Crystal	Symmetry	Case	Functional	Remark	Result	observed
NiLa2O4	#64	-	r2SCAN	doubtful: it includes the strain energy of another functional's geometry	enthalpy of formation -2.97 eV/atom	-
SnVSe4	#2	-	r2SCAN+D3(BJ)-ATM	-	net magnetization 0.19 μB/atom	-
MoTiW2Se8	#8	Zr replacing W (Zr_{W}) (site 2 of 2), site fraction 1/4	r2SCAN+D3(BJ)	-	lattice parameter a 26.32 angstrom; b 3.384 angstrom; lattice parameter c 5.899 angstrom; average of the 6 shortest interatomic distances from the doping site 2.631 angstrom; relative change in volume per atom 2.659 %	-
perovskite ScGdO3	-	-	vdW-DF2	-	largest on-site spin moment 6.758 Bohr magnetons	-
Bi2SnLa	#12	-	PBEsol	-	volume per atom 28.9 Å³/atom	-
Cd5HgTe6	P1	neutral Te vacancy (site 1 of 6), 24-atom cell, from the pure elements	r2SCAN	-	ΔE_f 2.81 eV	-
YO(10-10)	#166	10.3 Å thick	SevenNet-0 (machine-learned potential)	-	E_surf 0.36 J/m^2	-
Zn3CdSTe3	#25	neutral S-on-Te antisite (S_{Te}) (next to 1 Cd and 3 Zn), 32 atoms per supercell, pure elements as reference	r2SCAN	-	ΔE_f -0.61 eV	-
NaBTiO4(100)	#82	7.4 Å thick	r2SCAN	-	electron affinity χ 4.06 eV	-
Zr8Au	I4/mmm	(101) surface, 11.6 Å film	r2SCAN	-	electronic density of states near the Fermi level (within about 0.2 eV) 1.240 states/eV per atom	-
Rh5Ba2Ge4	#69	neutral missing Ba atom (v_{Ba}), supercell size: 33 atoms	HSE12s	-	electronic density of states near the Fermi level (within about 0.4 eV) 0.317 states/eV per atom	-
Zn2AuMn(100)	#119	4.0 Å thick	HSE12s	-	calculated band gap 0.00 eV	-
MgSO4	I-4	(100) surface, 10.4 Å film	r2SCAN	-	electron affinity χ 3.00 eV	-
Al9Cu2Ni2Pt2	#156	neutral native Ni interstitial (Ni_{i}), supercell size: 45 atoms	HSE06	-	electronic density of states near the Fermi level (within about 0.4 eV) 0.165 states/eV per atom	-
SnGe7	R3	neutral Ge vacancy (site 3 of 3), 32-atom cell, Ge-rich	r2SCAN	-	ΔE_f 0.79 eV	-
Y2Sc5GaN8	C222	neutral N interstitial, 32-atom cell	r2SCAN+D3(BJ)	-	total spin moment per cell 1 Bohr magnetons	-
CuAuY2Si2(11-20)	#187	4.2 Å thick	HSE12	-	calculated minimum vertical band gap 0.897 eV	-
PtHf6Se2(10-10)	#189	19.2 Å thick	HSE06	-	calculated band gap 0.00 eV	-
Mg2La3Pt2AuIn	Amm2	(010) surface, 6.6 Å film	HISS	doubtful: it includes the strain energy of another functional's geometry	E_surf 1.15 J/m^2	-
Hf2TiC2N	#156	-	r2SCAN+SOC	-	electronic density of states near the Fermi level (within about 0.4 eV) 0.205 states/eV per atom	-
rhombohedral TiBaO3	#160	Si replacing Ti (Si_{Ti}), 11.1% Si doping	PBEsol	-	calculated widest DOS gap near the Fermi level E_F 2.339 eV; calculated energy separation between the highest filled and lowest empty states 2.339 eV	undoped TiBaO3 (perovskite, P4mm): band gap = 3.3 eV (approximate)
Au4PdSc	#12	-	v2-sregTM	-	electronic density of states near the Fermi level (within about 0.2 eV) 0.442 states/eV per atom	-
Ti4BTe2	#87	neutral Ti-on-Te antisite (Ti_{Te}), 28 atoms per supercell, pure elements as reference	r2SCAN+SOC	doubtful: it includes the strain energy of another functional's geometry	ΔE_f 2.76 eV	-
Pt5Mo(10-10)	#189	4.1 Å thick	PBEsol	-	E_vac − E_F 5.52 eV	-
Mo12PtSi3	Pmmm	neutral Mo vacancy (site 4 of 5), 32-atom cell, from the pure elements	SOGGA11	doubtful: it includes the strain energy of another functional's geometry	ΔE_f 2.08 eV	-
TaHfGe(001)	#129	7.4 Å thick	r2SCAN	-	electronic density of states near the Fermi level (within about 0.2 eV) 1.351 states/eV per atom	-
B4CO4(110)	#82	4.0 Å thick	HISS	-	ionisation energy 9.19 eV	-
CoTa	#63	-	vdW-DF2	-	electronic density of states near the Fermi level (within about 0.4 eV) 1.125 states/eV per atom	-
Y2TiMnGa2B	Cm	-	HSE06	-	enthalpy of formation -0.40 eV/atom	-
AsP3	Pm	sheet, 2 layers	HSE06+D3(BJ)	doubtful	ionisation energy 5.75 eV	-
Ir3La2MgGe4	#21	Pb replacing Ge (Pb_{Ge}) (site 1 of 3), site fraction 1/12	GAM	doubtful: it includes the strain energy of another functional's geometry	energy of substitution 2.05 eV	-
Ti8C5	#166	Pt replacing Ti (Pt_{Ti}) (3-fold site), site fraction 1/16	HSE06	-	energy of substitution 1.21 eV	-